MgPdScZn (Imm2) was studied in HSE (remark: doubtful: it includes the strain energy of another functional's geometry), where its energy of mixing from Sc2PdZn and Mg2PdZn in the Fm-3m structure equals -18.81 meV/atom.